crystal  space group  method  result
CrF6In2Mg  I4/mmm  r2SCAN+U shifted to the HSE06 gap  no(589 nm) 1.88; refractive index nc at 589 nm 1.92
Zn2Mn3O8  Pmn21  r2SCAN+U  electron effective mass along c 1.5 m_e; electron effective mass along a 1.6 m_e; electron m* (∥ b) 2.6 m_e